First-principles data

Within r²SCAN+rVV10, the (010) surface plane of monoclinic LaMoO4 in C2/c, #15 is found to have an E_vac − E_VBM of 3.91 eV. The (011) surface plane of orthorhombic calcium thiogallate in Cccm, #66 was studied in r²SCAN+rVV10, where its E_vac − E_VBM equals 6.79 eV. Within r²SCAN+rVV10, the (110) surface plane of tetragonal indium monotelluride in I4/mcm, #140 is found to have an E_vac − E_VBM of 4.23 eV. Within r²SCAN+rVV10, the (0001) surface plane of rhombohedral BiInTe2 in R-3m, #166 is found to have an E_vac − E_VBM of 4.28 eV.